Simulation summary

[BEEF-vdW] Mo2ReSnS8 in Pmm2, orthorhombic, Pmm2-ordered, unlike-pair fraction 57%: average DOS within approximately ±0.4 eV of the Fermi level = 0.363 states/eV per atom
[PBEsol+SOC] FeRu4In5 in P4/mmm, tetragonal, at 10 gigapascals: average DOS within approximately ±0.2 eV of the Fermi level = 1.087 states/eV per atom, maximum spin magnetic moment on a single atom = 1.935 μ_B, largest orbital moment magnitude on any atom = 0.110 μ_B
[r2SCAN] Ni3Fe in Pmmn, orthorhombic, -3% equibiaxial strain in (001): average DOS within approximately ±0.2 eV of the Fermi level = 0.632 states/eV per atom, spin polarization near EF = -58.19 %, maximum spin magnetic moment on a single atom = 3.017 μ_B; vs experiment: unstrained Ni3Fe (Pm-3m): ordered moment = 3 μB (for Fe, ordered alloy, approximate value, neutron scattering)
[r2SCAN] Mg4WTe3O16 in C2, monoclinic, -3% equibiaxial strain in (001): hole eff. mass (directional harmonic avg.) = 4.835 m0, strain-induced change in total energy = 19.57 meV per atom, average of the two in-plane principal stresses (tension taken as positive) = -9.706 GPa
[PBE0@PBE] wurtzite aluminum arsenide, ε_[0001] = -1%, uniaxial: calculated direct band gap = 3.062 eV; vs experiment: unstrained AlAs (F-43m): smallest direct gap = 3.1 eV
[LDA] IrSnTe4 in P2/m, monoclinic (remark: doubtful: it includes the strain energy of another functional's geometry): E_f = -0.24 eV/atom
[r2SCAN] HfSnS2Te2 in Imma, orthorhombic, -2.4% equibiaxial strain in (001): V/N = 27.4 Å^3/atom
[TM] NiPt3S4 in Fmmm: V/N = 17.7 Å^3/atom